Simulation summary

Calculations on Rb$_2$SrPbBr$_6$ (P2$_1$/c) with r²SCAN+rVV10 yield a Rb 4p electron count per atom (filled states) of 6.0, a normalized first moment of the occupied Rb 4p projected density of states about the VBM of -9.25 eV, a Pb 6s electron count per atom (filled states) of 2.0, a normalized first moment of the occupied Pb 6s projected density of states about the VBM of -6.07 eV, a Pb 6p electron count per atom (filled states) of 1.4 and a Br 4p electron count per atom (filled states) of 5.7.
With r²SCAN+rVV10, we obtain for C5H15Cl2NPW (P-1) a N 2p electron count per atom (filled states) of 3.9, a normalized first moment of the occupied N 2p projected density of states about the VBM of -4.64 eV, a H 1s electron count per atom (filled states) of 0.6, a normalized first moment of the occupied H 1s projected density of states about the VBM of -5.45 eV, a W 5d electron count per atom (filled states) of 4.4 and a normalized first moment of the occupied W 5d projected density of states about the VBM of -1.90 eV.